BLYP predicts that Sc2LiAgHf2Se8 (Imm2) has a volume of 26.2 Å3/atom.